Computed values

With r2SCAN, we obtain for Y3Mg3Pt2Ga [P-62m] an absorption cross section per unit volume of a small sphere in water from 400 to 700 nm of 20 μm²/μm³ and an absorption cross section per unit volume of a small sphere in water from 700 to 1350 nm of 5.5 μm²/μm³.
With r2SCAN, we obtain for MgHf2C [R-3m] an absorption cross section per unit volume of a small sphere in water from 400 to 700 nm of 20 μm²/μm³ and an absorption cross section per unit volume of a small sphere in water from 700 to 1350 nm of 5.2 μm²/μm³.
With r2SCAN, we obtain for Mn2CrGa [P4/mmm] an absorption cross section per unit volume of a small sphere in water from 400 to 700 nm of 16 μm²/μm³ and an absorption cross section per unit volume of a small sphere in water from 700 to 1350 nm of 6.1 μm²/μm³.
Calculations on LaRh4As3 [P4/mmm] with r2SCAN yield an absorption cross section per unit volume of a small sphere in water from 400 to 700 nm of 19 μm²/μm³ and an absorption cross section per unit volume of a small sphere in water from 700 to 1350 nm of 4.5 μm²/μm³.
With r2SCAN, we obtain for Sr4Pd3Cu [Pmm2] an absorption cross section per unit volume of a small sphere in water from 400 to 700 nm of 26 μm²/μm³ and an absorption cross section per unit volume of a small sphere in water from 700 to 1350 nm of 8.2 μm²/μm³.
With r2SCAN, we obtain for DyNiAl [P-62m] an absorption cross section per unit volume of a small sphere in water from 400 to 700 nm of 15 μm²/μm³ and an absorption cross section per unit volume of a small sphere in water from 700 to 1350 nm of 6.7 μm²/μm³.
Calculations on Sr2PdCu [P21/m] with r2SCAN yield an absorption cross section per unit volume of a small sphere in water from 400 to 700 nm of 29 μm²/μm³ and an absorption cross section per unit volume of a small sphere in water from 700 to 1350 nm of 8.6 μm²/μm³.
With r2SCAN, we obtain for Hf3NiCu2 [Cmmm] an absorption cross section per unit volume of a small sphere in water from 400 to 700 nm of 20 μm²/μm³ and an absorption cross section per unit volume of a small sphere in water from 700 to 1350 nm of 6.4 μm²/μm³.
With r2SCAN, we obtain for CaCuAl3 [I4mm] an absorption cross section per unit volume of a small sphere in water from 400 to 700 nm of 13 μm²/μm³ and an absorption cross section per unit volume of a small sphere in water from 700 to 1350 nm of 7.0 μm²/μm³.
With r2SCAN, we obtain for Ti2Pd4Cu3 [C2/m] an absorption cross section per unit volume of a small sphere in water from 400 to 700 nm of 10 μm²/μm³ and an absorption cross section per unit volume of a small sphere in water from 700 to 1350 nm of 3.9 μm²/μm³.
Calculations on ZrAgAu [Imm2] with r2SCAN yield an absorption cross section per unit volume of a small sphere in water from 400 to 700 nm of 16 μm²/μm³ and an absorption cross section per unit volume of a small sphere in water from 700 to 1350 nm of 4.8 μm²/μm³.
With r2SCAN, we obtain for Ba3Pd2In9 [Immm] an absorption cross section per unit volume of a small sphere in water from 400 to 700 nm of 17 μm²/μm³ and an absorption cross section per unit volume of a small sphere in water from 700 to 1350 nm of 4.8 μm²/μm³.
Calculations on MgRhIrGa [F-43m] with r2SCAN yield an absorption cross section per unit volume of a small sphere in water from 400 to 700 nm of 19 μm²/μm³ and an absorption cross section per unit volume of a small sphere in water from 700 to 1350 nm of 7.9 μm²/μm³.
With r2SCAN, we obtain for Sc9Mg5Ni4 [P4/mmm] an absorption cross section per unit volume of a small sphere in water from 400 to 700 nm of 20 μm²/μm³ and an absorption cross section per unit volume of a small sphere in water from 700 to 1350 nm of 6.7 μm²/μm³.
With r2SCAN, we obtain for ordered Mg2In2.5Ga0.5 [P4/mmm] an absorption cross section per unit volume of a small sphere in water from 400 to 700 nm of 4.9 μm²/μm³ and an absorption cross section per unit volume of a small sphere in water from 700 to 1350 nm of 1.6 μm²/μm³.
With r2SCAN, we obtain for Pd6CuGa5 [P2/m] an absorption cross section per unit volume of a small sphere in water from 400 to 700 nm of 32 μm²/μm³ and an absorption cross section per unit volume of a small sphere in water from 700 to 1350 nm of 3.1 μm²/μm³.
With r2SCAN, we obtain for V4C2AsS [P-6m2] an absorption cross section per unit volume of a small sphere in water from 400 to 700 nm of 17 μm²/μm³ and an absorption cross section per unit volume of a small sphere in water from 700 to 1350 nm of 5.2 μm²/μm³.
Calculations on La2Pt4AgSb3 [P-4m2] with r2SCAN yield an absorption cross section per unit volume of a small sphere in water from 400 to 700 nm of 16 μm²/μm³ and an absorption cross section per unit volume of a small sphere in water from 700 to 1350 nm of 7.1 μm²/μm³.
Calculations on Ca3AuGa3 [C2/m] with r2SCAN yield an absorption cross section per unit volume of a small sphere in water from 400 to 700 nm of 26 μm²/μm³ and an absorption cross section per unit volume of a small sphere in water from 700 to 1350 nm of 6.8 μm²/μm³.
Calculations on V4Ru4Rh5 [I4/m] with r2SCAN yield an absorption cross section per unit volume of a small sphere in water from 400 to 700 nm of 6.2 μm²/μm³ and an absorption cross section per unit volume of a small sphere in water from 700 to 1350 nm of 2.2 μm²/μm³.
Calculations on Y2Pt5Cu2Zn [P4/mbm] with r2SCAN yield an absorption cross section per unit volume of a small sphere in water from 400 to 700 nm of 16 μm²/μm³ and an absorption cross section per unit volume of a small sphere in water from 700 to 1350 nm of 4.0 μm²/μm³.
With r2SCAN, we obtain for Hf6CO [P-31c] an absorption cross section per unit volume of a small sphere in water from 400 to 700 nm of 16 μm²/μm³ and an absorption cross section per unit volume of a small sphere in water from 700 to 1350 nm of 5.5 μm²/μm³.
With r2SCAN, we obtain for Sr2IrPdGa4 [Amm2] an absorption cross section per unit volume of a small sphere in water from 400 to 700 nm of 27 μm²/μm³ and an absorption cross section per unit volume of a small sphere in water from 700 to 1350 nm of 5.5 μm²/μm³.
Calculations on Sc4IrPd2 [R-3m] with r2SCAN yield an absorption cross section per unit volume of a small sphere in water from 400 to 700 nm of 22 μm²/μm³ and an absorption cross section per unit volume of a small sphere in water from 700 to 1350 nm of 6.4 μm²/μm³.